Computed values

HSE06 on r2SCAN geometries run on amorphous In-Ga-Zn-O (In:Ga:Zn = 2:3:1), In atom (bonded to 5 O; to 6 O without the defect; 2.24 Å from the defect) at an O vacancy holding two H (charge +2; as one H on metal and a hydroxyl; the missing O was bonded to 1 In and 2 Ga; nearest metals Ga at 1.8 Å, In at 2.2 Å, Ga at 2.5 Å, Ga at 3.4 Å and Ga at 3.8 Å) (remark: such values missed their lab check, which had only other elements; a learned potential made the glass) finished: quadrupole coupling constant C_Q of ¹¹⁵In = 155 MHz
LAK on r2SCAN geometries run on amorphous indium-zinc oxide (5:1 In:Zn), In atom (bonded to 5 O; 3.26 Å from the defect) at interstitial H (charge -1; as H on metal; nearest metals In at 1.7 Å, In at 2.5 Å, In at 3.1 Å, In at 3.3 Å and In at 3.4 Å) (remark: such values missed their lab check, which had only other elements; a learned potential made the glass; usually not the lowest form at this charge; includes a lasting rearrangement of the glass) finished: quadrupole coupling constant C_Q of ¹¹⁵In = -203 MHz
LAK on r2SCAN geometries run on amorphous In-Ga-Zn-O (In:Ga:Zn = 3:1:1), In atom (bonded to 6 O; to 5 O without the defect; 2.48 Å from the defect) at interstitial H (charge -1; as a hydroxyl; nearest metals Ga at 2.4 Å, In at 2.5 Å, In at 2.6 Å, Ga at 2.9 Å and In at 3.1 Å) (remark: such values missed their lab check, which had only other elements; a learned potential made the glass; it may ionize in a larger cell; metals trap two of the electrons, and in HSE06 such forms are almost never as stable as charge +1; includes a lasting rearrangement of the glass) finished: quadrupole coupling constant C_Q of ¹¹⁵In = -99 MHz
HSE06 on r2SCAN geometries run on amorphous In-Ga oxide (In:Ga = 2:1), In atom (bonded to 5 O; 2.67 Å from the defect) at interstitial H (charge +1; as a hydroxyl; nearest metals Ga at 2.5 Å, In at 2.7 Å, In at 2.8 Å, Ga at 3.1 Å and In at 3.1 Å) (remark: such values missed their lab check, which had only other elements; a learned potential made the glass; includes a lasting rearrangement of the glass) finished: quadrupole coupling constant C_Q of ¹¹⁵In = 269 MHz
LAK on r2SCAN geometries run on amorphous InGaZnO₄ quenched at 3 K/ps, In atom (bonded to 6 O; 3.58 Å from the defect) at interstitial H (charge +1; as a hydroxyl; nearest metals Ga at 2.3 Å, Ga at 2.6 Å, In at 2.8 Å, Zn at 2.9 Å and In at 3.0 Å) (remark: such values missed their lab check, which had only other elements; a learned potential made the glass; includes a lasting rearrangement of the glass) finished: quadrupole coupling constant C_Q of ¹¹⁵In = 128 MHz
LAK on r2SCAN geometries run on amorphous indium-zinc oxide (2:1 In:Zn), In atom (bonded to 6 O at 2.10 to 2.28 Å), pristine, quenched model 4 (remark: such values missed their lab check, which had only other elements; a learned potential made the glass) finished: quadrupole coupling constant C_Q of ¹¹⁵In = -162 MHz
DFT (r2SCAN) run on amorphous indium-gallium oxide (3:1 In:Ga), In atom (neighbours O at 2.07, 2.19, 2.21, 2.24 and 2.31 Å; H at 1.80 Å; nearest metal Ga at 3.07 Å; 1.8 Å from the defect) at interstitial H (charge -1; as H on metal; nearest metals In at 1.8 Å, In at 1.9 Å, In at 2.9 Å, In at 3.2 Å and In at 3.3 Å) (remark: such values missed their lab check, which had only other elements; a learned potential made the glass; usually not the lowest form at this charge) finished: quadrupole coupling constant C_Q of ¹¹⁵In = 169 MHz, EFG asymmetry parameter η = 0.45
DFT (r2SCAN) run on amorphous form of In₂O₃, In atom (bonded to 5 O; 3.31 Å from the defect) at interstitial H (charge -1; as H on metal; nearest metals In at 1.9 Å, In at 2.0 Å, In at 2.9 Å, In at 3.3 Å and In at 3.4 Å) (remark: such values missed their lab check, which had only other elements; a learned potential made the glass; the structure isn't a minimum in HSE06; usually not the lowest form at this charge) finished: quadrupole coupling constant C_Q of ¹¹⁵In = -164 MHz, EFG asymmetry parameter η = 0.56
LAK on r2SCAN geometries run on amorphous In-Ga-Zn-O (In:Ga:Zn = 5:1:6), In atom (bonded to 6 O at 2.09 to 2.26 Å), pristine, quenched model 7 (remark: such values missed their lab check, which had only other elements; a learned potential made the glass) finished: quadrupole coupling constant C_Q of ¹¹⁵In = 121 MHz
LAK on r2SCAN geometries run on amorphous indium-zinc oxide (1:1 In:Zn), In atom (bonded to 5 O; to 6 O without the defect; 3.78 Å from the defect) at an O vacancy holding one H (charge -1; as H on metal; the missing O was bonded to 1 In and 2 Zn; nearest metals Zn at 1.8 Å, In at 2.4 Å, Zn at 2.4 Å, In at 3.4 Å and Zn at 3.7 Å) (remark: such values missed their lab check, which had only other elements; a learned potential made the glass; it may ionize in a larger cell; metals trap two of the electrons, and in HSE06 such forms are almost never as stable as charge +1) finished: quadrupole coupling constant C_Q of ¹¹⁵In = 187 MHz
HSE06 on r2SCAN geometries run on amorphous In-Zn oxide (In:Zn = 1:2), In atom (bonded to 4 O; to 6 O without the defect; 2.64 Å from the defect) at an O vacancy with two H 4.1 and 4.2 Å away (charge 0; as two H on metals; the missing O was bonded to 4 In; the metals nearest to the vacant site are In at 2.3 Å, In at 2.6 Å, In at 2.6 Å, In at 2.8 Å and Zn at 3.0 Å) (remark: such values missed their lab check, which had only other elements; a learned potential made the glass) finished: quadrupole coupling constant C_Q of ¹¹⁵In = 251 MHz
DFT (r2SCAN) run on amorphous In-Ga-Zn-O (In:Ga:Zn = 3:2:1), In atom (bonded to 6 O; 2.95 Å from the defect) at interstitial H (charge +1; as a hydroxyl; nearest metals Ga at 2.4 Å, In at 2.5 Å, In at 2.8 Å, In at 2.9 Å and In at 3.0 Å) (remark: such values missed their lab check, which had only other elements; a learned potential made the glass) finished: quadrupole coupling constant C_Q of ¹¹⁵In = -308 MHz, EFG asymmetry parameter η = 0.38
LAK on r2SCAN geometries run on amorphous indium-zinc oxide (1:5 In:Zn), In atom (bonded to 6 O; 3.20 Å from the defect) at interstitial H (charge +1; as a hydroxyl; nearest metals Zn at 2.3 Å, Zn at 2.4 Å, Zn at 2.5 Å, Zn at 2.6 Å and Zn at 3.1 Å) (remark: such values missed their lab check, which had only other elements; a learned potential made the glass) finished: quadrupole coupling constant C_Q of ¹¹⁵In = -240 MHz
HSE06 on r2SCAN geometries run on amorphous In-Ga-Zn-O (In:Ga:Zn = 4:1:1), In atom (bonded to 6 O; to 7 O without the defect; 3.49 Å from the defect) at interstitial H (charge -1; as H on metal; nearest metals In at 1.9 Å, In at 2.0 Å, In at 2.7 Å, In at 2.9 Å and In at 3.5 Å) (remark: such values missed their lab check, which had only other elements; a learned potential made the glass; usually not the lowest form at this charge) finished: quadrupole coupling constant C_Q of ¹¹⁵In = -249 MHz
LAK on r2SCAN geometries run on amorphous indium-gallium oxide (1:5 In:Ga), In atom (with a share of the trapped electrons; neighbours O at 2.14, 2.20 and 2.22 Å; nearest metal Ga at 2.70 Å; 2.21 Å from the defect) at an O vacancy holding one H (charge -1; as H on metal; the missing O was bonded to 1 In and 2 Ga; nearest metals Ga at 1.6 Å, Ga at 2.0 Å, In at 2.2 Å, Ga at 3.3 Å and Ga at 3.3 Å) (remark: such values missed their lab check, which had only other elements; a learned potential made the glass; metals trap two of the electrons, and in HSE06 such forms are almost never as stable as charge +1) finished: quadrupole coupling constant C_Q of ¹¹⁵In = -383 MHz, EFG asymmetry parameter η = 0.33
DFT (r2SCAN) run on amorphous In-Ga-Zn oxide (In:Ga:Zn = 10:1:1), In atom (bonded to 5 O; 2.49 Å from the defect) at an O vacancy holding two H (charge 0; as two H on metals; the missing O was bonded to 3 In and 1 Ga; nearest metals Ga at 1.8 Å, In at 2.3 Å, In at 2.4 Å, In at 2.5 Å and In at 3.6 Å) (remark: such values missed their lab check, which had only other elements; a learned potential made the glass; includes a lasting rearrangement of the glass) finished: quadrupole coupling constant C_Q of ¹¹⁵In = 150 MHz, EFG asymmetry parameter η = 0.54